DFT results

With r2SCAN+rVV10, we obtain for VGe2 (P6222) an atomic volume of 14.3 Å^3/atom. With DFT-r2SCAN, we obtain for Ti2CSb (R-3m, No. 166) a density of states within about 0.4 eV of the Fermi energy of 0.786 states/eV per atom.